platinum bismuth telluride PtBiTe (space group No. 31), uniaxially strained by +2.4% along [001] by r2SCAN meta-GGA → d_max from Pt to its first coordination shell 2.818 Å, average lateral strain -0.805 %